Calculated properties

We ran PBE on the neutral V_Zr defect (site 2 of 2) in tetragonal Zr3HfO8 (space group I-42m, No. 121) (24-atom cell) and found that its total magnetic moment per cell is 3.999 μ_B and its highest spin magnetic moment among all atomic sites is 0.576 μ_B.

We ran r2SCAN+D3(BJ) on the neutral F_i defect in orthorhombic Ga3AsN2 (space group Cmc21, No. 36) (36-atom cell) and found that its total magnetic moment per cell is 1 μ_B and its highest spin magnetic moment among all atomic sites is 0.244 μ_B.

When the N_O defect in tetragonal rutile SnO2 (under +3% of biaxial strain in the (001) plane, 6.25% N) is calculated with r2SCAN, the total magnetic moment per cell is 1 μ_B and the highest spin magnetic moment among all atomic sites is 0.628 μ_B.

We ran LDA on the S_Br defect in rhombohedral Na4PBr (space group R-3m, No. 166) (1 in 4) (remark: doubtful) and found that its total magnetic moment per cell is 0.000 μ_B and its highest spin magnetic moment among all atomic sites is 0.000 μ_B.

We ran r2SCAN on the N_O defect (site 3 of 3) in α-CdSO4 (1 in 16) and found that its total magnetic moment per cell is 1 μ_B and its highest spin magnetic moment among all atomic sites is 0.498 μ_B.

When a neutral Se vacancy (site 4 of 4) in MnSb2Se4 (space group P-1) (28-atom cell) is calculated with HSEsol (remark: not the ground state), the total magnetic moment per cell is 20 μ_B and the highest spin magnetic moment among all atomic sites is 4.455 μ_B.

When Ga substituting for Sn (site 1 of 5) in SnC (space group P3m1) (1 in 15) is calculated with HSEsol (remark: doubtful), the total magnetic moment per cell is 0.000 μ_B and the highest spin magnetic moment among all atomic sites is 0.000 μ_B.

We ran PBEsol on the neutral V_Se defect in a sheet of MnP2GeSe6 (30-atom cell) and found that its total magnetic moment per cell is 15 μ_B and its highest spin magnetic moment among all atomic sites is 4.054 μ_B.

When Ni substituting for Mn in MnTiO3 (space group R3c) (1 in 8) is calculated with LDA+U, the total magnetic moment per cell is 3 μ_B and the highest spin magnetic moment among all atomic sites is 4.467 μ_B.

When the neutral V_In defect in CuPt-ordered GaInAs2 (space group R3m, No. 160) (28-atom cell) is calculated with WC (remark: doubtful: the moment doesn't fit the electron count, so bands are partly filled on this k-mesh), the total magnetic moment per cell is 0.770 μ_B and the highest spin magnetic moment among all atomic sites is 0.174 μ_B.

We ran PBE on the neutral F_i defect in cubic WO3 (space group Pm-3m, No. 221) (32-atom cell) and found that its total magnetic moment per cell is 0.998 μ_B and its highest spin magnetic moment among all atomic sites is 0.488 μ_B.

We ran PBE on the neutral V_O defect (3-fold site) in rhombohedral Nb2CuKO6 (space group R32, No. 155) (40-atom cell) (remark: doubtful: the moment doesn't fit the electron count, so bands are partly filled on this k-mesh) and found that its total magnetic moment per cell is 0.510 μ_B and its highest spin magnetic moment among all atomic sites is 0.045 μ_B.

We ran r2SCAN on the La_Ba defect in tetragonal WCaBa2O6 (space group I4/m, No. 87) (1 in 6) (remark: doubtful) and found that its total magnetic moment per cell is 0.346 μ_B and its highest spin magnetic moment among all atomic sites is 0.147 μ_B.

When the Cd_Al defect (site 4 of 6) in trigonal Al2PAs (space group P3m1, No. 156) (1 in 24) is calculated with r2SCAN+D3(BJ)-ATM (remark: doubtful: the moment doesn't fit the electron count, so bands are partly filled on this k-mesh), the total magnetic moment per cell is 0.555 μ_B and the highest spin magnetic moment among all atomic sites is 0.058 μ_B.

When the neutral V_W defect (next to 3 S and 3 Se) in monoclinic Mo3W2S3Se7 (space group Cm, No. 8) (30-atom cell) is calculated with rVV10 (remark: doubtful: it relaxed to a cell whose proportions differ from the given one's by over 8%), the total magnetic moment per cell is 0.109 μ_B and the highest spin magnetic moment among all atomic sites is 0.037 μ_B.

When the neutral V_P defect (site 2 of 2) in tetragonal In4P3Sb (space group I-42m, No. 121) (32-atom cell) is calculated with PBE+D3(BJ) (remark: doubtful), the total magnetic moment per cell is 0.331 μ_B and the highest spin magnetic moment among all atomic sites is 0.066 μ_B.